Calculated properties

SiH2Cl adsorbed on Si-terminated tetragonal MoSi2(112) precovered with 1.8 C6H6 per nm² (1.65 nm² cell) was studied in r2SCAN+rVV10//rev-vdW-DF2 (remark: the same calculation in rev-vdW-DF2 missed its lab check on clean surfaces), where its formation energy relative to SiH4(g), HCl(g) and H2(g) equals -1.57 eV.
Within PBEsol on r2SCAN+rVV10 geometries, a free-standing HfO2 slab (parent phase: tetragonal P42/nmc, orientation: (110), cation layers: 8) (planes indexed using lattice constants 3.6, 3.6, 5.2 Å, after adsorption of 2 H2O on each face of the 26 Å² cell) (remark: the same calculation in r2SCAN+rVV10 missed its lab check; the bare film is only metastable; it may have no barrier to the lower form; only metastable) is found to have a ΔE_ads per H2O vs. the bare slab (exothermic if negative) of -1.721 eV.
Within r2SCAN+rVV10, iPrOH adsorbed on GaN(0001), with NH2 on three in four of the top Ga atoms and NH3 on the rest (coverage 0.95 per nm², intact) (remark: the slab has an unscreened polarization field) is found to have a length of the shortest O-H···N H-bond, measured from the adsorbate H atom to the acceptor of 1.82 angstrom and a largest Δr(O–H) upon adsorption of 0.028 angstrom.
Within r2SCAN+rVV10//rev-vdW-DF2, Si(CH3)(CHCH2)* dissociating to SiCH3* + CH2CH* on Al/Cu-terminated θ-CuAl2 (101) (remark: the same calculation in rev-vdW-DF2 missed its lab check; the surface itself rearranges) is found to have a transition-state energy relative to the adsorbed reactant of 0.68 eV.
Within r2SCAN on HSE06 geometries, a lithium dopant on a zinc site complexed with a gallium-on-zinc antisite defect in InGaZnO4 (IGZO) [P2/m] (Ga and Zn ordered in rows, charge +1, spin 1/2, about C1 symmetry, nucleus: Ga with 5 O at 1.87 to 2.15 Å, part of the defect, 4.14 Å from the atom with the most spin) (remark: the isotropic part lacks core polarization; in a test radical the isotropic part was over 25% off the all-electron value) is found to have a ⁶⁹Ga isotropic hyperfine coupling of -3.52 MHz and an axial hyperfine coupling constant b of ⁶⁹Ga (with A∥ = a + 2b) of 0.21 MHz.
Within RPBE-D3//r2SCAN+rVV10, Si2Cl6 adsorbate on the (010) face of fluorinated β-Ga2O3, 2.9 terminal F/nm² and 8.7 bridging F/nm² (adsorbed without dissociation, 0.73/nm²) (remark: not checked against measurements; the surface is metastable, as it has a lower form) is found to have an adsorption energy (negative if bound) of -0.40 eV.
An O atom (bonded to 2 Ga and 1 Zn; 3.28 Å from the defect) at interstitial H (charge -1; as H on metal; nearest metals In at 1.9 Å, In at 2.1 Å, Zn at 2.7 Å, Zn at 2.9 Å and In at 3.1 Å) in a-In–Ga–Zn–O with cation ratio In:Ga:Zn = 5:1:6 was studied in r2SCAN meta-GGA (remark: such values missed their lab check; a learned potential made the glass; usually not the lowest form at this charge), where its electric quadrupole coupling constant C_Q of the O-17 nucleus equals 5.40 MHz and its asymmetry η_Q of the quadrupole coupling tensor equals 0.66.
Within optB88-vdW//rev-vdW-DF2, the reaction CH3OH* → CH3* + OH* on Mo(321) precovered with 1.2 C6H6 per nm² (1.67 nm² cell) (remark: the same calculation in rev-vdW-DF2 missed its lab check on clean surfaces' barriers; any barrier to entering the layer is left out) is found to have an E_a,app (from the gas-phase reactant) of -0.28 eV.
Within RPBE on rescaled r2SCAN geometries, mode I cleavage on (10-11) in Hf (hafnium) [P63/mmc] (interlayer spacing 2.02 Å at the cleavage plane) (remark: not checked against measurements; may be of another magnetic state) is found to have a relaxed work of separation W_sep in the 1×1 surface cell (both surfaces combined) of 3.34 J m-2, an unrelaxed work of separation (both surfaces combined) of 3.46 J m-2 and a peak cohesive stress in unrelaxed cleavage, approximated by the stress at r2SCAN's peak-stress opening of 15.5 GPa.
The reaction In(CH3)3(g) + H* → In(CH3)2* + CH4(g) (exchange with a surface group; the molecule's C atom bonds to the surface group's H atom, and the rest of the molecule stays on the surface) at a surface N atom on InN(000-1):H (θ_H = 0.75 ML, cell area 1.30 nm²) was studied in rev-vdW-DF2//r2SCAN+rVV10 (remark: not checked against measurements), where its activation barrier relative to the adsorbed state equals 1.29 eV, its transition-state energy relative to the separated reactants equals -0.22 eV and its barrier for the back reaction of the adsorbed products equals 0.61 eV.
gaseous V(NEtMe)3 (name: tris(ethylmethylamido)vanadium) was studied in G0W0@ωB97X-D3(BJ)//ωB97X-D3(BJ) (remark: not checked against measurements), where its vertical ionization energy from occupied level 25 (counted from the HOMO, degenerate levels as one) equals 23.7 eV and its vertical ionization energy from occupied level 26 (counted from the HOMO, degenerate levels as one) equals 26.8 eV.
A Cl atom (in ClMoO2; bonded to Mo) of reacted MoO2Cl2 (split into ClMoO2 (on O and Ti) and Cl (on Ti)) on bare rutile TiO2(110) (coverage 0.87 per nm²) was studied in PBEsol ΔSCF on r2SCAN+rVV10 geometries (remark: its lab check passed, but had no case like this; other products may be lower), where its Cl 2p3/2 binding energy (referenced to the vacuum level of the adsorbate-free surface, calibrated to one measured line) equals 205.39 eV.
a free-standing (100) slab of polar orthorhombic (Pca21) ZrO2 with 6 cation layers (c as the polar axis, 2 surface oxygen exchanged one-for-one for NH on each side per 26 Å² cell) was studied in one-shot HSE06 on r2SCAN+rVV10 orbitals and geometries (remark: not checked against measurements; the bare film is only metastable), where its total-energy change per substitution of NH for O on the bare film, with uptake of NH3 and release of H2O (negative when energetically favoured) equals 1.041 eV.
Within LAK on r2SCAN geometries, an In atom (bonded to 6 O; 2.93 Å from the defect) at interstitial H (charge -1; as a hydroxyl; nearest metals In at 2.3 Å, In at 2.4 Å, In at 2.7 Å, In at 2.9 Å and In at 2.9 Å) in amorphous In-Ga oxide (In:Ga = 3:1) (remark: such values missed their lab check, which had only other elements; a learned potential made the glass; metals trap two of the electrons, and in HSE06 such forms are almost never as stable as charge +1) is found to have a ¹¹⁵In NMR quadrupolar coupling parameter C_Q of 228 MHz.
A Zn atom (neighbours O at 1.83, 1.83 and 2.00 Å; nearest metal Zn at 2.98 Å; 2.14 Å from the defect) at an O vacancy (charge +2; the missing O was bonded to 1 In and 3 Zn; nearest metals Zn at 2.1 Å, Zn at 2.3 Å, In at 2.6 Å, Zn at 2.9 Å and Zn at 2.9 Å) in amorphous InZnO_x (In/Zn = 1/2) was studied in LAK ΔSCF on r2SCAN geometries (remark: not checked against measurements; a learned potential made the glass; without the cell's charged background, about 0.2 eV higher per unit of positive charge), where its ΔBE(Zn 2p) relative to the Zn mean in the defect-free film equals 0.81 eV.
cleavage of Si-O in Si(OH)3-OC(O)CH3 (cluster model for deposited SiO2) by anionic OH⁻, in water (3 added explicit waters, c(etchant) = 1 mol/L, along the associative path) was studied in ωB97M-V/SMD//B3LYP-D4 (remark: this method missed its lab check), where its gas-phase electronic component of the free-energy barrier at 25 °C equals 69.9 kJ/mol, its continuum solvation contribution to the Gibbs energy of activation at 25 °C equals -18.3 kJ/mol, its ZPE part of the Gibbs barrier (25 °C) equals -5.2 kJ/mol, its ΔH‡_thermal (25 °C, excl. ZPE) equals -3.4 kJ/mol and its entropic component of the activation free energy (−TΔS, 25 °C) equals 8.0 kJ/mol.